Calculated properties

According to DFT (PBEsol), trigonal Mg<sub>3</sub>Cd<sub>5</sub>S<sub>7</sub>Se (P3m1) has a crystallographic density D<sub>x</sub> of 4.021 g/cm^3, a mean distance to the closest neighbouring atom of 2.488 Å, a cell parameter a of 4.103 Å, a cell length c of 26.58 Å and an avg. NN distance at the Cd site (4 neighbors) of 2.532 Å.